DFT results

According to transition-state theory with Eckart tunneling on ωB97M-V//ωB97X-D3(BJ) (ωB97X-V for some structures), the gas-phase oxidative addition Ru(cymene) + NH3 → RuH(cymene)(NH2) (cymene: p-cymene) (remark: this method missed its lab check on rates; needs a change of spin, so may be far slower; may be far slower at low pressure) has a log10 of the reaction probability per collision (100 °C, triplet path, high-pressure limit) of -6.3, a log10 of the reaction probability per collision (200 °C, triplet path, high-pressure limit) of -5.9, a log10 of the reaction probability per collision (300 °C, triplet path, high-pressure limit) of -5.7 and a log10 of the reaction probability per collision (400 °C, triplet path, high-pressure limit) of -5.4. According to detailed balance with unit sticking on r²SCAN+rVV10//rev-vdW-DF2, CH3OH/W(110) (remark: the same calculation in rev-vdW-DF2 missed its lab check on binding energies) has a log10 of the desorption rate constant in s⁻¹ (200 °C) of 5.6, a log10 of the desorption rate constant in s⁻¹ (300 °C) of 7.4 and a log10 of the desorption rate constant in s⁻¹ (400 °C) of 8.6.